DFT-r2SCAN predicts that an O atom (bonded to 2 In and 1 Zn; to 3 In and 1 Zn without the defect; 2.47 Å from the defect) at an O vacancy holding two H (charge +2; as one H on metal and a hydroxyl; the missing O was bonded to 2 In and 2 Zn; nearest metals In at 2.0 Å, In at 2.2 Å, Zn at 2.2 Å, Zn at 2.3 Å and Ga at 3.4 Å) in amorphous InGaZnO4 of low density (5.24 g/cm³) (remark: not checked against measurements; a learned potential made the glass; without the cell's charged background, about 0.2 eV higher per unit of positive charge; with the core hole its sign may differ) has an O 1s XPS binding energy shift (initial-state approximation) referenced to the mean of all O sites in the defect-free film of 0.30 eV and an O 1s binding energy shift without final-state effects, relative to the same atom in the absence of the defect of 0.46 eV.

DFT-r2SCAN predicts that an O atom (bonded to 2 Ga and 1 Zn; 3.32 Å from the defect) at an O vacancy (charge 0; the missing O was bonded to 1 In and 2 Ga; nearest metals In at 1.4 Å, Ga at 2.0 Å, Ga at 2.5 Å, Zn at 3.5 Å and Ga at 3.5 Å) in non-crystalline In–Ga–Zn oxide with [In]:[Ga]:[Zn] = 2:3:1 (remark: not checked against measurements; a learned potential made the glass; with the core hole its sign may differ) has an O 1s XPS binding energy shift (initial-state approximation) referenced to the mean of all O sites in the defect-free film of -0.30 eV and an O 1s binding energy shift without final-state effects, relative to the same atom in the absence of the defect of 0.05 eV.

DFT-r2SCAN predicts that an O atom (bonded to 2 In and 1 Ga; 3.09 Å from the defect) at interstitial H (charge -1; as H on metal; nearest metals Ga at 1.7 Å, In at 2.0 Å, Ga at 3.1 Å, Ga at 3.2 Å and Ga at 3.2 Å) in In-Ga-O in the amorphous phase (In:Ga at. ratio 1:5) (remark: not checked against measurements; a learned potential made the glass; usually not the lowest form at this charge; includes a lasting rearrangement of the glass; without the cell's charged background, about 0.2 eV higher per unit of positive charge; with the core hole its sign may differ) has an O 1s XPS binding energy shift (initial-state approximation) referenced to the mean of all O sites in the defect-free film of -0.26 eV and an O 1s binding energy shift without final-state effects, relative to the same atom in the absence of the defect of 0.03 eV.

DFT-r2SCAN gives an O atom (bonded to 3 In and 1 Ga; 3.40 Å from the defect) at interstitial H (charge -1; as a hydroxyl; nearest metals Ga at 2.5 Å, Ga at 2.6 Å, Ga at 2.9 Å, Ga at 3.0 Å and Zn at 3.2 Å) in non-crystalline In–Ga–Zn oxide with [In]:[Ga]:[Zn] = 1:2:1 (remark: not checked against measurements; a learned potential made the glass; metals trap two of the electrons, and in HSE06 such forms are almost never as stable as charge +1; without the cell's charged background, about 0.2 eV higher per unit of positive charge; with the core hole its sign may differ) an O 1s XPS binding energy shift (initial-state approximation) referenced to the mean of all O sites in the defect-free film of 0.28 eV and an O 1s binding energy shift without final-state effects, relative to the same atom in the absence of the defect of 0.10 eV.

DFT-r2SCAN gives an O atom (bonded to 3 Ga; 2.84 Å from the defect) at interstitial H (charge -1; as H on metal; nearest metals Ga at 1.6 Å, Ga at 2.4 Å, Ga at 2.6 Å, Ga at 2.9 Å and Ga at 2.9 Å) in amorphous Ga2O3 (remark: not checked against measurements; a learned potential made the glass; the structure isn't a minimum in HSE06; usually not the lowest form at this charge; without the cell's charged background, about 0.2 eV higher per unit of positive charge; with the core hole its sign may differ) an O 1s XPS binding energy shift (initial-state approximation) referenced to the mean of all O sites in the defect-free film of -0.40 eV and an O 1s binding energy shift without final-state effects, relative to the same atom in the absence of the defect of -0.08 eV.

DFT-r2SCAN predicts that an O atom (bonded to 1 In, 1 Ga and 2 Zn; 3.67 Å from the defect) at an O vacancy holding one H (charge -1; as H on metal; the missing O was bonded to 2 In and 2 Zn; nearest metals Ga at 1.6 Å, In at 1.6 Å, Zn at 2.1 Å, Ga at 3.2 Å and Zn at 3.4 Å) in non-crystalline In–Ga–Zn oxide with [In]:[Ga]:[Zn] = 3:1:1 (remark: not checked against measurements; a learned potential made the glass; it may ionize in a larger cell; metals trap two of the electrons, and in HSE06 such forms are almost never as stable as charge +1; without the cell's charged background, about 0.2 eV higher per unit of positive charge; with the core hole its sign may differ) has an O 1s XPS binding energy shift (initial-state approximation) referenced to the mean of all O sites in the defect-free film of 0.36 eV and an O 1s binding energy shift without final-state effects, relative to the same atom in the absence of the defect of -0.04 eV.

DFT-r2SCAN gives an O atom (bonded to 4 In; 3.70 Å from the defect) at interstitial H (charge +1; as a hydroxyl; nearest metals In at 2.6 Å, In at 2.6 Å, In at 2.9 Å, In at 3.0 Å and In at 3.2 Å) in amorphous In2O3 (remark: not checked against measurements; a learned potential made the glass; without the cell's charged background, about 0.2 eV higher per unit of positive charge; with the core hole its sign may differ) an O 1s XPS binding energy shift (initial-state approximation) referenced to the mean of all O sites in the defect-free film of 0.40 eV and an O 1s binding energy shift without final-state effects, relative to the same atom in the absence of the defect of 0.15 eV.

DFT-r2SCAN predicts that an O atom (bonded to 4 In; 3.21 Å from the defect) at interstitial H (charge +1; as a hydroxyl; nearest metals In at 2.8 Å, Ga at 2.9 Å, In at 2.9 Å, In at 3.1 Å and In at 3.1 Å) in In-Ga-O in the amorphous phase (In:Ga at. ratio 3:1) (remark: not checked against measurements; a learned potential made the glass; includes a lasting rearrangement of the glass; without the cell's charged background, about 0.2 eV higher per unit of positive charge; with the core hole its sign may differ) has an O 1s XPS binding energy shift (initial-state approximation) referenced to the mean of all O sites in the defect-free film of 0.94 eV and an O 1s binding energy shift without final-state effects, relative to the same atom in the absence of the defect of 0.34 eV.

DFT-r2SCAN gives an O atom (bonded to 1 In, 1 Ga and 2 Zn; 3.90 Å from the defect) at interstitial H (charge -1; as a hydroxyl; nearest metals In at 2.5 Å, Zn at 2.7 Å, In at 2.8 Å, In at 2.8 Å and In at 3.1 Å) in non-crystalline In–Ga–Zn oxide with [In]:[Ga]:[Zn] = 2:1:3 (remark: not checked against measurements; a learned potential made the glass; it may ionize in a larger cell; metals trap two of the electrons, and in HSE06 such forms are almost never as stable as charge +1; includes a lasting rearrangement of the glass; without the cell's charged background, about 0.2 eV higher per unit of positive charge; with the core hole its sign may differ) an O 1s XPS binding energy shift (initial-state approximation) referenced to the mean of all O sites in the defect-free film of 0.00 eV and an O 1s binding energy shift without final-state effects, relative to the same atom in the absence of the defect of -0.21 eV.

DFT-r2SCAN predicts that an O atom (bonded to 2 Ga and 1 Zn; 3.67 Å from the defect) at an O vacancy holding one H (charge +1; as H on metal; the missing O was bonded to 3 Ga and 1 Zn; nearest metals Ga at 1.8 Å, Ga at 2.2 Å, Ga at 2.3 Å, Zn at 2.3 Å and Ga at 2.9 Å) in non-crystalline In–Ga–Zn oxide with [In]:[Ga]:[Zn] = 1:3:2 (remark: not checked against measurements; a learned potential made the glass; without the cell's charged background, about 0.2 eV higher per unit of positive charge; with the core hole its sign may differ) has an O 1s XPS binding energy shift (initial-state approximation) referenced to the mean of all O sites in the defect-free film of 0.18 eV and an O 1s binding energy shift without final-state effects, relative to the same atom in the absence of the defect of 0.17 eV.

DFT-r2SCAN gives an O atom (bonded to 4 Zn; 3.14 Å from the defect) at interstitial H (charge +1; as a hydroxyl; nearest metals Zn at 2.4 Å, Zn at 2.4 Å, In at 2.5 Å, Zn at 2.8 Å and In at 2.9 Å) in non-crystalline In–Ga–Zn oxide with [In]:[Ga]:[Zn] = 5:1:6 (remark: not checked against measurements; a learned potential made the glass; without the cell's charged background, about 0.2 eV higher per unit of positive charge; with the core hole its sign may differ) an O 1s XPS binding energy shift (initial-state approximation) referenced to the mean of all O sites in the defect-free film of 0.16 eV and an O 1s binding energy shift without final-state effects, relative to the same atom in the absence of the defect of 0.07 eV.

DFT-r2SCAN gives an O atom (bonded to 4 Zn; 3.29 Å from the defect) at an O vacancy (charge +2; the missing O was bonded to 4 Zn; nearest metals Zn at 2.4 Å, Zn at 2.5 Å, Zn at 2.5 Å, Zn at 2.6 Å and Zn at 2.8 Å) in In-Zn-O in the amorphous phase (In:Zn at. ratio 1:3) (remark: not checked against measurements; a learned potential made the glass; without the cell's charged background, about 0.2 eV higher per unit of positive charge; with the core hole its sign may differ) an O 1s XPS binding energy shift (initial-state approximation) referenced to the mean of all O sites in the defect-free film of 0.58 eV and an O 1s binding energy shift without final-state effects, relative to the same atom in the absence of the defect of 0.18 eV.